compound & symmetry & system & functional & remark & Voronoi atomic spin population ρ [electrons] \\
\hline
monoclinic HfO₂ & P2₁/c & Y-H pair (Y_Hf–Hᵢ), charge -1, spin 1/2, about C1 symmetry, nucleus: Hf with 7 O at 2.12 to 2.24 Å and 1 H at 2.33 Å, with the most spin & PBEsol on HSE06 geometries & this charge is never the stable one & 0.243 \\
4H-SiC & P63mc & interstitial Mo, 4H polytype, charge +3, spin 3/2, about C3v symmetry, nucleus: Si with 4 C at 1.87 to 1.88 Å, 3.97 Å from the atom with the most spin, mean of 3 alike & PBEsol on HSE06 geometries & the ground state is unsure & 0.014 \\